First-principles data

Q: What does r2SCAN give for a Rb substitutional on K in GeKTe3 (P-1) (site fraction 1/6)?
A: The calculated maximum gap around the Fermi energy is 0.944 eV and the calculated highest occupied to lowest unoccupied eigenvalue gap is 0.944 eV.